DFT results

Within HISS, the (10-10) surface plane of Ga5IrZr3 (P-62m) (slab thickness = 23.0 Å) is found to have an electronic density of states near the Fermi level (within about 0.2 eV) of 0.254 states/eV per atom.
The (10-10) surface plane of NiCa6As2 (P-62m) (slab thickness = 6.8 Å) was studied in DFT-HSE06, where its calculated band gap equals 0.0 eV.
Within DFT-r2SCAN, the Ta(Os) defect in OsRb2F2Br4 (C2/m) (1/4 substitution) is found to have an energy of substitution of -5.1 eV.
Within DFT-PBEsol, Ca2AlGa3B4O14 (R3) is found to have an average volume per atom of 14 Å³ per atom.
Within PET-OMat-S (machine-learned potential), the (100) surface plane of Au2SmSi2 (I4/mmm) (slab thickness = 4.3 Å) is found to have a specific surface energy of 1.1 J m⁻².
The (001) surface of AmP (Fm-3m) (14.0 Å film) was studied in DFT-PBEsol, where its net magnetization equals 3.0 μB per atom.
Within EAM (force field), the (110) surface plane of Ni2PtCo3 (C2/m) (slab thickness = 9.7 Å) is found to have a specific surface energy of 2.5 J m⁻².
Al4PAsBiSb (Pm) was studied in DFT-r2SCAN, where its calculated band gap equals 0.4 eV.
The neutral Va(Nb) defect (next to 5 Cu and 4 Nb) in CuNb3 (P4/nmm) (32-atom simulation cell, Cu-rich chemical potentials) was studied in r2SCAN+rVV10, where its energy of formation equals 2.9 eV.
Cr substituting for Al (next to 9 Al and 3 Mn) in γ2-Mn5Al8 (R3m) (1 in 16) was studied in DFT-r2SCAN (remark: doubtful: the cells may be in different spin or electronic states, so their differences needn't come from the stated change), where its electronic density of states near the Fermi level (within about 0.4 eV) equals 0.511 states/eV per atom, its spin polarisation in the vicinity of the Fermi level equals -19.97 %, its net spin magnetic moment per cell equals 20.07 Bohr magnetons and its maximum site-projected spin moment equals 3.564 Bohr magnetons.
The Se(S) defect (site 4 of 5) in TaHf2S5Te (P3m1) (1/20 substitution) was studied in rVV10, where its energy of substitution equals 0.7 eV.
Within DFT-HSE06, SnAgLu (P63mc) (remark: doubtful: it includes the strain energy of another functional's geometry) is found to have a formation energy of -0.6 eV/atom.
Within DFT-HSE06, the B(O) defect in cubic perovskite strontium ferrate(IV) (1/24 substitution) is found to have an electronic density of states near the Fermi level (within about 0.4 eV) of 0.029 states/eV per atom, a spin polarisation in the vicinity of the Fermi level of 99.97 %, a net spin magnetic moment per cell of 37 Bohr magnetons and a maximum site-projected spin moment of 4.046 Bohr magnetons.
Within PBEsol+D3(BJ), La4Ba3O9 (R3) is found to have a calculated largest spacing between adjacent energy levels near the Fermi level of 2.934 eV and a calculated HOMO-LUMO energy gap ΔE_HL of 2.934 eV.
The (11-20) surface plane of InZnF6 (R-3) (slab thickness = 5.3 Å) was studied in DFT-PBEsol, where its E_vac − E_F equals 9.8 eV.
The (110) surface of SnGe3 (I-42d) (4.2 Å film, hydrogen-capped) was studied in r2SCAN+D3(BJ)+SOC, where its calculated band gap equals 1.9 eV.
Within DFT-PBEsol, the (11-20) surface plane of ordered Hg0.2Zn0.8S0.6Te0.4 (R3m) (slab thickness = 6.1 Å) is found to have a specific surface energy of 0.3 J m⁻².
Within OFR2, the Pt(Ir) defect in InIrCa2N (P4/mmm) (1/6 substitution) is found to have an electronic density of states near the Fermi level (within about 0.4 eV) of 0.471 states/eV per atom.
Within PET-OMat-S (machine-learned potential), the Sn(Ti) defect in AlTi2C MAX phase (P63/mmc) (1/16 substitution) is found to have an energy of substitution of 3.7 eV.
The (11-20) surface of Hf3O (P6322) (8.3 Å film) was studied in DFT-HSE06, where its electronic density of states near the Fermi level (within about 0.2 eV) equals 0.638 states/eV per atom.
Within DFT-r2SCAN, Ba substituting for La (8-fold site) in La4IrO7 (C2/m) (1 in 12) (remark: doubtful: two programs disagree under PBEsol) is found to have an energy of substitution of 3.0 eV.
The neutral Te(Se) defect (site 2 of 2) in Zn6Se5Te (P31m) (relative to the pure elements, supercell of 36 atoms) was studied in DFT-HSE06 (remark: doubtful: it includes the strain energy of another functional's geometry), where its energy of formation equals 0.8 eV.
The W(Ti) defect in Ti2Si3 (P63/mmc) (1/16 substitution) was studied in DFT-r2SCAN, where its lattice parameter a equals 3.564 Å, its unit-cell parameter c equals 14.92 Å, its ⟨d⟩ from the doped site to its 7 NNs equals 2.575 Å and its relative change in mean atomic volume equals -0.814 %.
Cu2HgSiS2Se2 (P1) was studied in DFT-PBEsol, where its average volume per atom equals 20 Å³ per atom.
Within DFT-r2SCAN, the Sb(Sn) defect in Sn2TlBr5 (Fmmm) (1/8 substitution) (remark: doubtful) is found to have an energy of substitution of 1.7 eV.
Within vdW-DF-cx, ordered RbLiS0.5Te0.5 (P4mm) is found to have an average volume per atom of 27 Å³ per atom.
AlB3N3As (Pm) was studied in AM05, where its electronic density of states near the Fermi level (within about 0.4 eV) equals 0.156 states/eV per atom.
Within HISS, the (100) surface of KBH4 (P42/nmc) (4.6 Å film) is found to have a calculated band gap of 7.2 eV.
Within MS0, the (10-10) surface plane of Al3MnY3Ge2 (P-62m) (slab thickness = 6.0 Å) (remark: not the ground state) is found to have an electronic density of states near the Fermi level (within about 0.2 eV) of 0.466 states/eV per atom, a spin polarisation in the vicinity of the Fermi level of -40.68 % and a maximum site-projected spin moment of 3.330 Bohr magnetons.
The (100) surface plane of AlAg (C2/m) (slab thickness = 12.2 Å) was studied in r2SCAN+D3(BJ)+SOC, where its electronic density of states near the Fermi level (within about 0.2 eV) equals 0.362 states/eV per atom.
Within DFT-PBEsol, the (100) surface plane of InTi3N (C2/m) (slab thickness = 13.3 Å) is found to have an E_vac − E_F of 3.9 eV.
PbSr2Ba2GeS8 (Pm) was studied in DFT-r2SCAN, where its spectral reflectance at 589 nm equals 16.66 %, its optical constant n at 589 nm equals 2.364, its absorption index k at 589 nm equals 0.170, its optical constant n at 193 nm equals 2.489 and its absorption index k at 193 nm equals 1.698.